Computed values

Within B2GP-PLYP-D3(BJ)//ωB97X-D3(BJ), the gas-phase dissociative ionization e⁻ + CoCl2(NHMe2) → CoCl2⁺ + HNMe2 + 2 e⁻ (remark: not checked against measurements) is found to have a thermochemical threshold energy at 0 K of 11.98 eV. Re at the Σ7 (321)/[-111] symmetric tilt GB in bcc Mo (one Mo atom replaced by solute per 0.93 nm² of GB, 0.8 Å from the boundary plane) was studied in DFT (r2SCAN) (remark: this method missed its lab check), where its segregation energy from a substitutional site in bulk Mo (negative if bound) equals -0.16 eV. Within r²SCAN-D4//ωB97X-D3(BJ), the gas-phase protolysis Ru(CH3)Cp(CO)2 + HCl → RuCpCl(CO)2 + CH4 (remark: the same calculation in ωB97M-V missed its lab check on activation energies; one step's saddle wasn't found in DFT) is found to have a transition-state enthalpy at 298 K (relative to the separated reactants, singlet path, step 1 of 2) of 78.2 kJ/mol. Within B2GP-PLYP-D3(BJ)//ωB97X-D3(BJ), the gas-phase dissociative electron attachment e⁻ + MoO2Cl2(NHMe2) → MoO2Cl2⁻ + HNMe2 (remark: not checked against measurements) is found to have a thermochemical threshold energy at 0 K of -1.36 eV. Within DFT (r2SCAN), an In atom (with a share of the trapped electrons; neighbours O at 2.13, 2.15 and 2.16 Å; nearest metal Zn at 2.51 Å; 2.85 Å from the defect) at interstitial H (charge -1; as a hydroxyl; nearest metals Ga at 2.4 Å, In at 2.5 Å, Zn at 2.7 Å, In at 2.9 Å and In at 3.0 Å) in underdense amorphous InGaZnO4 of density 4.75 g/cm³ (remark: such values missed their lab check, which had only other elements; a learned potential made the glass; metals trap two of the electrons, and in HSE06 such forms are almost never as stable as charge +1; the sign means little, as η is near 1) is found to have a quadrupole coupling C_Q of ¹¹⁵In of 348 MHz and a field-gradient asymmetry η of 0.88. A vacancy on the Be sublattice adjacent to interstitial H in wurtzite beryllium oxide (space group #186) (lowest-energy structure taken separately for each charge) was studied in hybrid DFT (HSE06) (remark: not checked against measurements), where its relaxation volume (charge +1, Fermi level at the valence band top) equals 3.5 Å³, its relaxation volume (charge +1, Fermi level at the conduction band bottom) equals 11.5 Å³, its slope of the formation energy with tensile biaxial strain in the (001) plane (charge +1, Fermi level at the valence band top) equals -18 meV/%, its slope of the formation energy with tensile strain under uniaxial stress along [100] (charge +1, Fermi level at the valence band top, minimum over orientations) equals -19 meV/% and its slope of the formation energy with tensile strain under uniaxial stress along [100] (charge +1, Fermi level at the valence band top, maximum over orientations) equals 4 meV/%. Within r²SCAN+rVV10, the reaction SiH2* → SiH* + H* (decomposition of an adsorbed fragment; the group's H moves to a surface Ge atom that is bonded to its site) bridging neighbouring atoms of two dimers in one row (Ge and Sn) on otherwise clean Ge(001)-(2×1) surface (slab model with a 2.56 nm² lateral cell) (remark: not checked against measurements; the initial surface has a lower form; the surface rearranged as it relaxed) is found to have a reaction energy (to the product, at the best site found) of -0.26 eV. Within B3LYP-D4/C-PCM, the third transition state in the aqueous cleavage of the Si-O bond of Si(OH)3-OAl(OH)2(H2O) (a cluster model of a silicate of Al) by HF (3 further explicit waters, etchant at 1 mol/L, associative path; at this point: H transfer) is found to have a Si-O distance (bond to the leaving group) of 1.675 Å and a magnitude of the imaginary frequency of 448 cm-1. The etch step (*Si)2(*SiH)Si(OH) + H2O(g) + H2O(g) → (*Si)(*SiH)Si(OH)2 + *SiH + H2O(g) (H2O breaking the Si-Si back bond, with a second H2O as the proton's relay) on Si(100)-(2×1):H,OH in which every dimer carries one OH and one H and every OH sits on the same side of the row (periodic surface cell, 1.18 nm² in area) was studied in r²SCAN+rVV10 (remark: not checked against measurements; a better way to the gas may need less), where its desorption energy of the gaseous product equals 0.55 eV. An I atom (bonded to C, and to Ti of the surface) of intact adsorbed EtI on clean TiN(100) surface (adsorbate coverage of 0.86 per nm²) was studied in r²SCAN on r²SCAN+rVV10 geometries, where its Bader charge of I (ground state) equals -0.06 e, its Bader charge of I (with the core hole, counting its charge) equals 0.11 e and its adsorbate's gain of Bader electrons with the core hole (which overstates the charge transfer) equals 0.99. Within optB88-vdW//r²SCAN+rVV10, the reaction C4H9S* → C4H9* + S* at a full inhibitor layer of butanethiol (bound by BuSH → C4H9S* + ½ H2; 6.1 per nm²) on Co (0001), bare (1.47 nm² of surface per supercell) (remark: r2SCAN+rVV10 missed its lab check on layers' densities and losses; other bonds change too) is found to have an activation barrier of 0.90 eV. the reaction Si2Cl6* → 2 SiCl3* on Si-terminated NbSi2(10-12) precovered with 3.9 CH3O per nm² (slab area 1.53 × 10⁻¹⁴ cm² per cell) was studied in rev-vdW-DF2 (remark: this method missed its lab check on clean surfaces' barriers; the surface itself rearranges; the layer rearranges into a higher form than its reference, and a lower one may exist; an adsorbed state may be short-lived; only an estimate, as no saddle converged), where its activation barrier from the adsorbed reactant equals 0.82 eV. the deprotonation of [Rh(OH)3(H2O)3] to [Rh(OH)4(H2O)2]⁻ and H⁺ in aqueous solution was studied in DLPNO-CCSD(T)/CBS//B3LYP-D4 plus ωB97M-V/SMD solvation with no outer waters and a literature proton hydration energy (remark: the same calculation in ωB97M-V/SMD missed its lab check; the method's mean absolute error on like measurements is 4.4 log units), where its pKa at 25 °C equals 12.3. Within DFT (r2SCAN), the 180° domain boundary on (10-10) in wurtzite GaN (IDB* boundary on {10-10}, +2% equibiaxial strain ⊥ c) (remark: not checked against measurements) is found to have a wall energy of 286.5 mJ/m², a barrier for the whole wall to move one step of 475.6 mJ/m² and a change in polarization across the wall of 252.7 μC/cm². Within r²SCAN+rVV10, the reaction Si-O + HF → Si-F + H-O of one molecule with one Si-O bond in compacted amorphous SiO2 (for one 1.65 Å Si–O bond chosen for its low-energy transition state, attacked Si coordinated by 4 O, leaving O by 2 Si, Si–O–Si angle 124°) (remark: this method missed its lab check on reaction energies; the glass is a bond-switching model) is found to have a free energy of reaction (each gas at 1 bar, 25 °C) of -0.56 eV, a free energy of reaction (each gas at 1 bar, 400 °C) of 0.01 eV and a free energy of reaction (each gas at 1 bar, 900 °C) of 0.74 eV. a free-standing (010) slab of monoclinic (P21/c) Hf0.5Zr0.5O2 with 2 cation layers (Hf and Zr ordered on alternating planes, unpassivated) was studied in r²SCAN+rVV10 (remark: not checked against measurements; it may have no barrier to the lower form; only metastable), where its surface energy (mean of both faces) equals 2.42 J/m2, its energy relative to the bulk monoclinic (P21/c) phase equals 2005.5 meV per cation, its energy above the lowest structure found for this film equals 1067 meV per cation and its magnitude of the difference between its faces' vacuum levels equals 0.25 eV. the gas-phase DEA pathway from GaH(NH2)2 to the fragment anion NH2⁻ and its neutral counterpart GaH(NH2) was studied in r²SCAN-D4//ωB97X-D3(BJ) (remark: not checked against measurements), where its thermochemical threshold energy at 0 K equals 3.12 eV. An ordered monolayer of the thiol C4H10S (R-SH → RS* + ½ H2, R = butyl) on bare (111)-oriented rhodium surface (4.02 molecules/nm², 1 per cell) was studied in rev-vdW-DF2 (remark: this kind of calculation missed its lab check; such changes were mostly too negative), where its change in work function on coating equals -1.62 eV. An F atom (bonded to C) of intact adsorbed CF on clean NiSi(010) (Pnma setting, b the shortest axis) (adsorbate coverage of 0.89 per nm²) was studied in r²SCAN+rVV10 (remark: the thin slab distorts; the surface is metastable, as it has a lower form; a bond of the surface opens), where its bond length F-C equals 1.37 Å and its height above the adsorbate-free surface's top heavy atom equals 2.3 Å. EtSH adsorbed on hydroxylated monoclinic ZrO2(-111), with 4.5 bridging OH per nm² (associative (non-dissociative) adsorption at 0.75 nm⁻²) was studied in RPBE-D3//r²SCAN+rVV10 (remark: not checked against measurements; at best metastable, as a reacted form is lower in r2SCAN+rVV10), where its adsorption energy (negative if bound) equals -0.82 eV. the gas-phase ion-pair formation e⁻ + SiI(OMe)3 → SiI(OMe)2⁻ + OCH3⁺ (rearranged) + e⁻ was studied in B2GP-PLYP-D3(BJ)//ωB97X-D3(BJ) (remark: not checked against measurements), where its thermochemical threshold energy at 0 K equals 9.98 eV. Within PBEsol on r²SCAN geometries, a single interstitial Tl atom in a-Si3N4 (E_F at midgap) (remark: not checked against measurements; a learned potential made the glass; the guest binds to a flaw of the glass in some cells) is found to have a most stable charge state of 1 e. A Zn atom (bonded to 3 O; to 4 O without the defect; 1.61 Å from the defect) at an O vacancy (charge 0; the missing O was bonded to 2 In and 1 Zn; nearest metals Zn at 1.6 Å, In at 1.9 Å, In at 2.3 Å, Zn at 2.7 Å and Zn at 3.1 Å) in amorphous InZnO_x (In/Zn = 1/3) was studied in LAK on r²SCAN geometries (remark: such values missed their lab check; a learned potential made the glass; it may ionize in a larger cell), where its quadrupole coupling C_Q of ⁶⁷Zn equals -21.3 MHz. Within RPBE, Cl at the (3 -4 0)/(2 -11 10) Σ75 asymmetric GB (52.2°) of fcc Cu (lowest-energy structure located, 8.34 solutes per nm²) (remark: not checked against measurements; the solute changed the boundary's structure) is found to have a segregation energy from its most stable site in bulk Cu (negative if bound) (mean per solute atom) of -2.07 eV. Within r²SCAN-D4//ωB97X-D3(BJ), electron-attachment-induced fragmentation of gaseous As(SH) into SH⁻ and a neutral arsenic atom (remark: not checked against measurements) is found to have a thermochemical threshold energy at 0 K of 0.41 eV. Within r²SCAN ΔSCF on r²SCAN+rVV10 geometries, a C atom (in C4CoO4; bonded to O and Co, and to Co and Si of the surface) of reacted Co2(CO)8 (split into 2 × C4CoO4 (on Co and Si)) on CoSi2(111) (bare, Si-Co-Si termination) (adsorbate coverage of 0.91 per nm²) (remark: its lab check passed, but had no case like this; other products may be lower) is found to have a core-level C 1s binding energy (from the Fermi level, calibrated to one measured line) of 285.46 eV. Within scalar-relativistic LDA, the isolated neutral B–W diatomic system (lowest state found, impact parameter b = 0, vs. E_cm) (remark: not checked against measurements; lacks spin-orbit coupling, which matters here) is found to have a distance of closest approach (at 1 eV) of 1.392 Å, a distance of closest approach (at 3 eV) of 1.338 Å, a distance of closest approach (at 10 eV) of 1.216 Å, a distance of closest approach (at 30 eV) of 1.036 Å, a distance of closest approach (at 100 eV) of 0.814 Å and a distance of closest approach (at 300 eV) of 0.611 Å. Within hybrid DFT (HSE06), ZnO (wurtzite), Ca content 25% of cation sites (no applied stress, one SQS realization with cell contents Zn36Ca12O48) (remark: not checked against measurements) is found to have a lattice constant a of 3.385 Å and a lattice constant c of 5.265 Å. the reaction [Al(H2O)6]³⁺ + F⁻ ⇌ [AlF(H2O)5]²⁺ + H2O in aqueous solution was studied in r²SCAN-D4/SMD//B3LYP-D4 with no outer waters (remark: the same calculation in ωB97M-V/SMD missed its lab check; the method's mean absolute error on like measurements is 8.8 log units), where its log10 of the binding constant at 25 °C equals 26.7. the reaction Ru(CO)3* → Ru(CO)2* + CO* on Ru/Si-terminated CsCl-type RuSi(110) was studied in harmonic transition-state theory on optB88-vdW//rev-vdW-DF2 (remark: the same calculation in rev-vdW-DF2 missed its lab check on barriers), where its log10 of the forward rate constant in s⁻¹ (200 °C) equals 6.4, its log10 of the forward rate constant in s⁻¹ (300 °C) equals 7.5, its log10 of the forward rate constant in s⁻¹ (400 °C) equals 8.3 and its log10 of the backward rate constant in s⁻¹ (300 °C, per site at unit coverages) equals 5.7. Within r²SCAN+rVV10 with HSE06 band edges, a Sb-on-W substitution in 2H-tungsten disulfide (growth conditions chosen to minimise the dopant's formation energy, chemical potentials of -0.79 eV (Sb) and -2.74 eV (W) referenced to the elements) (remark: the defect may not keep this charge in a larger cell; not checked against measurements) is found to have a formation energy with Fermi level at valence band top (charge -3) of 7.66 eV. Interstitial Hf in monoclinic HfO2 (space group P21/c) (charge +1, spin 1/2, about C1 symmetry, nucleus: Hf with 7 O at 2.11 to 2.26 Å and 1 Hf at 2.72 Å, 2.72 Å from the atom with the most spin) was studied in DD-PBE0 on HSE06 geometries, where its net spin on the atom (in its Voronoi cell) equals 0.260 electrons.